Within r2SCAN, the Sn–H complex (Sn(Hf)–H(i)) in baddeleyite-type hafnium oxide (net spin 0 μB at charge +1 and 1 μB at charge 0) (remark: one charge is never the lowest (negative U); the host also self-traps holes; such values missed their lab check) is found to have a 0 K emission peak width (FWHM) for capture of a VBM hole by the 0 charge state of 0.60 eV.
The Ge–vacancy complex (GeAl–VN) in wurtzite aluminum nitride (space group P6_3mc) (net spin 0 μB at charge 0 and 1 μB at charge -1, in a metastable form at charge 0) was studied in HSE06 (remark: one charge is never the lowest (negative U); such values missed their lab check), where its 0 K emission peak width (FWHM) for capture of a VBM hole by the -1 charge state equals 0.52 eV.